Calculated properties

Calculations on electrons in Cs2PdI6 (Fm-3m) with HSE06 with spin–orbit coupling yield a (S²σ/τ)_max at T = 300 K of 6.8 ×10¹⁰ W/(m K² s), a (S²σ/τ)_max at T = 600 K of 18 ×10¹⁰ W/(m K² s) and a (S²σ/τ)_max at T = 900 K of 28 ×10¹⁰ W/(m K² s).
With r²SCAN, we obtain for Ga2SiTe (I-42d) a NLO coefficient d_powder of 123 pm/V, a largest nonlinear optical coefficient d with fundamental and second harmonic polarised in the same direction of 168 pm/V and a Miller's ratio of 0.087 pm/V.
Calculations on Ba₂MoO₅ (Pna2₁, #33) with r²SCAN (remark: signs depend on the cell's orientation) yield a second-harmonic generation coefficient d33 of 1.59 pm/V, a second-harmonic generation coefficient d31 of 1.46 pm/V and a second-harmonic generation coefficient d32 of -0.73 pm/V.
With r²SCAN, we obtain for KPr(SO₄)₂ (P1̄, #2) (at 300 kelvin) a size of cubic forces relative to harmonic forces in per cent for classical thermal motion of 13, a percent 4-phonon contribution to τ⁻¹ of heat-carrying phonons of 17 and a percent of lattice heat conduction due to interband phonon tunneling of 28.